Computed values

Compound & Case & Theory & Remark & E(+2/+1) − E_V, with E_V of amorphous La2O3 [eV] \\
\hline
interstitial H near the interface of amorphous La2O3 on amorphous SiO2 & 4.0 Å into the amorphous La2O3 from interface 1, bonded to 1 O at charge +2, bonded to 2 La at charge -1 & TASK & one site in one model; one charge is only metastable; the glass itself may hold the carrier; not converged with the cell's size; its depth differs with its charge; the same calculation in HSE06 missed its lab check & -0.02 \\